DFT results

- the reaction 2 Al(CH3)3(g) + 5 MoO2I2(g) → Mo(s) + 4 MoOI2(g) + 2 AlI(g) + 6 CO(g) + 9 H2(g): RPBE//rev-vdW-DF2 (remark: this method missed its lab check, putting depositions too far uphill) electronic reaction energy 18.74 eV, reaction free energy with each gas at 1 bar (200 °C) 7.87 eV, reaction free energy with each gas at 1 bar (300 °C) 6.00 eV, reaction free energy with each gas at 1 bar (400 °C) 4.11 eV
- a-SiO2 slab with 4.1 surface OH per nm², tetrakis(ethylmethylamido)hafnium adsorbed on a full inhibitor layer of bis(dimethylamino)dimethylsilane (bound by SiMe2(NMe2)2 + H* → SiC4H12N* + C2H7N; 2.1 per nm²), 10 Pa gas pressure, 1.45 nm² cell: transition-state theory on rev-vdW-DF2//r2SCAN+rVV10 (remark: not checked against measurements; one patch of a glass that a learned potential made; the slab has a lower form; with estimated vibrations) log10 of the equilibrium fractional coverage by the intact molecule, ignoring reactions (250 °C) -10.5